Calculated properties

Formula & Symmetry & Case & Method & Remark & Result \\
\hline
α-Al2O3 & - & H–Zr complex (H_i–Zr_Al), charge +1, spin 1/2, about C1 symmetry, nucleus: O with 1 H at 1.59 Å and 4 Al at 1.90 to 2.04 Å, 1.59 Å from the atom with the most spin & r2SCAN on HSE06 geometries & this charge is never the stable one & quadrupole coupling eQVzz/h of ¹⁷O 1.66 MHz; net spin on the atom (in its Voronoi cell) 0.162 electrons \\
monoclinic ZrO2 & P21/c & Mg–Hf complex (MgZr–HfZr), charge -1, spin 1/2, about C1 symmetry, nucleus: O with 1 Hf at 2.05 Å and 2 Zr at 2.08 to 2.21 Å, 2.68 Å from the atom with the most spin & DD-PBE0 on HSE06 geometries & this charge is never the stable one; the sign means little, as η is near 1 & quadrupole coupling eQVzz/h of ¹⁷O -1.39 MHz \\